orthorhombic AgNaS (Pnma, orthorhombic)
functional: SevenNet-0 (machine-learned potential)
remark: without LO-TO splitting
highest zone-center phonon frequency: 253 cm-1

Sr2PdO3 (Immm)
functional: PET-OMat-S+D3(BJ) (machine-learned potential)
remark: without LO-TO splitting
highest zone-center phonon frequency: 624 cm-1